Simulation summary

* LuTaRu4Sn2 (R-3m), (0001) surface: r²SCAN surface energy 2.13 J/m^2
* ZrCoGe (P-62m): r²SCAN average volume per atom 15.7 Å3/atom
* (110) FeRhAl2 surface (Pmmn, no. 59): r²SCAN surface energy 1.63 J/m^2
* ErNi2ScO5 (Pbam): r2SCAN+U (remark: 4f moments left out; the magnetic order is undecided) maximum on-site magnetic moment 1.69 μB, magnetisation μ_0M 0.24 T, magnetic energy difference ΔE = E_other − E_FM (lowest-energy other order) -2 meV per magnetic atom
* CaMnGeO5 (C2/c): HSE06 theoretical smallest direct band-gap energy E_g,dir 3.22 eV
* MnV2N3 (Amm2, no. 38): PBEsol modulus of rigidity 137 GPa, E 355 GPa
* CaSnCl6 (R-3, no. 148): r²SCAN volumetric mass density 2.90 g cm⁻³, E_compound − E_competing phases 21 meV atom⁻¹, crystal binding energy relative to isolated atoms 3.35 eV/atom
* Mn2PtAl (P6_3/mmc, no. 194): r²SCAN net magnetization 1.19 μ_B/atom
* Lu3O4 (C2/c, no. 15): r²SCAN average volume per atom 14.6 Å3/atom
* AlHf2O3 (Pmmn, no. 59): r²SCAN ΔH_f -2.75 eV/atom
* HgBeSe2 (I-42d, no. 122): HSE06 average volume per atom 22.3 Å3/atom
* Dy2MoO5 (P4/m, no. 83): HSE06 (remark: 4f levels left out) theoretical smallest direct band-gap energy E_g,dir 1.52 eV
* TiMo4Ga2 (Pmm2, no. 25): r²SCAN average volume per atom 15.2 Å3/atom
* Fe7CoRh6 (R-3, no. 148), transition: Curie: r2SCAN linear response MFA Curie temperature from linear-response J_ij 1635 K, θ_CW (linear response) 1199 K, spin-wave bandwidth (linear response) 865 meV
* Co7Ge (Cmcm, no. 63): r²SCAN average volume per atom 11.3 Å3/atom
* Ga5Si (Pmma, no. 51): r²SCAN ΔH_f 0.13 eV/atom
* NiPdCu (I4mm, no. 107): r²SCAN volumetric mass density 10.18 g cm⁻³, E_compound − E_competing phases 110 meV atom⁻¹, crystal binding energy relative to isolated atoms 4.19 eV/atom
* Mg7MnV2O10 (C2/m, no. 12): r2SCAN+U theoretical E_gap 2.47 eV
* Ti2CrSn4 (P4/mmm): r²SCAN ΔH_f -0.06 eV/atom
* RbKAuBi (Pbcm, no. 57): HSE06 with spin-orbit coupling Rashba contribution to the spin texture at the conduction band edge (HSE06) 0.00 %, valley splitting Δ_v of the valence band edge at the HSE06 level 0.000 meV, E_g^dir − E_g (HSE06+SOC) 0.18 eV
* Y3Cu4 (Immm, no. 71): MS2 modulus of rigidity 18 GPa, E 51 GPa
* BaPoO3 (Imma, no. 74): AFQMC on cohesion (with the RPA's size correction) AFQMC cohesive energy 4.47 eV/atom, correlation fraction of the cohesive energy (E_coh^corr/E_coh) 57 %
* cobalt(II) telluride (P4/nmm, no. 129): r2SCAN+rVV10 volumetric mass density 7.00 g cm⁻³, E_compound − E_competing phases 149 meV atom⁻¹, crystal binding energy relative to isolated atoms 3.71 eV/atom, DOS(E_F) 0.69 per eV per atom; vs observed: CoTe (hexagonal, P63/mmc): density 8.8 g/cm³ (298 K)
* Ba2FeCrO5 (Ima2, no. 46): r2SCAN+U net magnetization 0.00 μ_B/atom
* calcium monophosphide (P6_3/mmc, no. 194): r²SCAN volumetric mass density 2.44 g cm⁻³, crystal binding energy relative to isolated atoms 3.99 eV/atom
* MnCo2Ga3 (P4/mmm, no. 123): r²SCAN modulus of rigidity 64 GPa, E 164 GPa
* RhAs4 (P2_1/m, no. 11): r2SCAN+rVV10 ΔH_f -0.33 eV/atom
* YCu3GaTc3O12 (R-3, no. 148): r2SCAN+U modulus of rigidity 99 GPa, E 260 GPa
* NiN2O2F4 (P-1): r2SCAN+rVV10 volumetric mass density 2.97 g cm⁻³, E_compound − E_competing phases 71 meV atom⁻¹, crystal binding energy relative to isolated atoms 3.69 eV/atom
* SnRuTeO7 (C2, no. 5): r2SCAN+rVV10 average volume per atom 11.3 Å3/atom
* FeIrGa (C2/m): r2SCAN+rVV10 average volume per atom 13.4 Å3/atom
* CuNiF7 (P-1, no. 2): r²SCAN maximum on-site magnetic moment 1.14 μB, magnetisation μ_0M 0.00 T, magnetic energy difference ΔE = E_other − E_FM (lowest-energy other order) -10.4 meV per magnetic atom